Computed values

a mean-field microkinetic model on r2SCAN+rVV10//rev-vdW-DF2 (worse than guessing on published processes) predicts that thermal ALD of Rh on Rh(111) from RhH(PF3)4, then H2O (doses: 10 Pa for 2 s then 100 Pa for 10 s, with 5 s purges) (remark: this model missed its lab check; the slab's lower magnetic state isn't used; unlimited, CVD-like growth from an endless supply of gas, with solid Rh2P favoured; the precursor alone deposits more if its residues can form a compound; not yet steady) has a net number of Rh atoms deposited per unit area per cycle at 200 °C of 0.22 atoms/nm².